Simulation summary

WC predicts that cubic Li2NbO6V [Fm-3m, #225] (remark: doubtful) has a hole effective mass m_h* harmonically averaged over directions of 1.572 m₀.
MACE-MPA-0 (machine-learned potential) predicts that rhombohedral AlGa2InS6 [R3, #146] has an E_form of -0.61 eV atom⁻¹.